Simulation summary

r²SCAN run on Y2Rh in Pnma finished: resistivity–mean free path product along the worst axis = 36.3 ×10⁻¹⁶ Ω m²
r²SCAN run on Y2Mn2Cu15 in R-3m finished: resistivity–mean free path product along the worst axis = 19.7 ×10⁻¹⁶ Ω m²
r2SCAN+rVV10 run on La3SbN in P63/mmc finished: resistivity–mean free path product along the worst axis = 25.8 ×10⁻¹⁶ Ω m², current spin polarization = -7 %
r²SCAN run on Cu8As2P in Immm finished: resistivity–mean free path product along the worst axis = 21.0 ×10⁻¹⁶ Ω m²
r²SCAN run on Ni3Pt2 in P-1 finished: resistivity–mean free path product along the worst axis = 10.4 ×10⁻¹⁶ Ω m², current spin polarization = 40 %
r²SCAN run on Ta5Ga2Al in I4/mcm finished: resistivity–mean free path product along the worst axis = 34.0 ×10⁻¹⁶ Ω m²
r²SCAN run on Ca3Y2Mg4 in P-3m1 finished: resistivity–mean free path product along the worst axis = 21.8 ×10⁻¹⁶ Ω m²
r²SCAN run on Y4Ir2Ga in R-3m finished: resistivity–mean free path product along the worst axis = 18.8 ×10⁻¹⁶ Ω m²